With DFT (PBE), we obtain for S (P3221) a calculated lowest direct band-gap energy E$_{dir}$ of 2.466 eV.